Formula	Symmetry	System	Method	Result	expt.
LiInP	P-3m1	-	PBEsol+D3(BJ)	volume 20.1 Å3/atom	-
Nb3Rh	Fm-3m	-	PET-OMat-S (machine-learned potential)	formation energy from the elements -0.20 eV atom⁻¹	-
Sc3CuAl3Ge2	P-62m	-	AM05	volume 16.9 Å3/atom	-
HfTaNbC3	P3m1	+1.2% biaxial strain in the (11-20) plane	HSEsol+SOC	calculated E_gap 0.00 eV	-
Rh2PdZn3	P4/mmm	pressurized to 12 GPa	PET-OMAD-S (machine-learned potential)	lowest ω_opt(Γ) (< 0 if imaginary) 119.7 1/cm	-
In3GaAl2Sb6	P-4m2	-	PBEsol	bulk modulus 48 GPa	-
Sr2PdPt	R3m	-	vdW-DF-cx	formation energy from the elements -0.53 eV atom⁻¹	-
K2GeBr4	C2/m	+1% biaxial strain in the (001) plane	HSE06	calculated direct band gap 3.347 eV	-
AuAgSe4	P2/c	-	r²SCAN	elastic Debye temperature θD 182.9 K	-
Ga2Al2BP5	R3m	-	PET-OMat-S (machine-learned potential)	bulk modulus 87 GPa	-
CsK2InCl6	R3	-	PBEsol	shear modulus (VRH average) 5.23 GPa; polycrystalline Young's modulus (Hill) 14.12 GPa; elastic stiffness c11 24.62 GPa; elastic stiffness c12 15.16 GPa; elastic stiffness c13 11.90 GPa	-
KAlSiO4	I-4	ε_biax = +1.2% in the (110) plane	HSE06+BSE	Eb (lowest direct exciton) 1.095 eV; BSE refractive index at 589 nm 1.586	unstrained KAlSiO4 (kaliophilite): refractive index = 1.532 (at 589 nm)